Task: estimate the r2SCAN+U result for 6H-BaFeO3 (P63/mmc).
Answer: first-neighbor distance r(Fe–O) 1.91 Å and first-neighbor distance r(Ba–O) 2.84 Å

Task: estimate the r2SCAN+rVV10 result for Cu2TeCl6 (R-3).
Answer: first-neighbor distance r(Cu–Cl) 2.21 Å and first-neighbor distance r(Te–Cl) 2.59 Å